{"formula": "KHgBr3", "sg": "R3c", "xc": "PBE", "conduction-band effective mass [m_0]": 0.36}
{"formula": "SiH", "sg": "P-3m1", "case": "-3% biaxial strain in the (0001) plane, other dimensions held", "xc": "r2SCAN+D3(BJ)", "strain energy [meV atom⁻¹]": 15.14, "average in-plane stress (σxx + σyy)/2 (tensile > 0) [GPa]": -5.210}